First-principles data

When Mg₄Se₃S [Pmn2₁, orthorhombic] (300 K) is calculated with r2SCAN+rVV10, the phonon thermal conductivity in the a direction inside one 100 nm grain is 5.2 W/m-K, the intragranular κ_lat along the b axis (grain size 100 nm) is 5.0 W/m-K and the c-axis lattice thermal conductivity of a single 100 nm grain is 6.4 W/m-K.
When EuVO₄ [I4₁/a, tetragonal] (600 K) is calculated with DFT-r2SCAN, the phonon thermal conductivity in the a direction inside one 100 nm grain is 2.9 W/m-K, the intragranular κ_lat along the b axis (grain size 100 nm) is 2.9 W/m-K and the c-axis lattice thermal conductivity of a single 100 nm grain is 2.4 W/m-K.